When LiAg2SbCl6 (space group R3) is calculated with HSE06, the calculated bandgap energy is 4.02 eV.

When FePO4 (space group No. 5) is calculated with LC-ωPBE, the calculated bandgap energy is 9.81 eV.

When ordered Mg0.4Zn0.6S (space group No. 44) is calculated with PBEsol, the effective mass of electrons is 0.20 m0.

When Ba2LaNbO6 (space group No. 12) (+3% uniaxial strain along [010], other dimensions held) is calculated with TM, the calculated bandgap energy is 3.13 eV.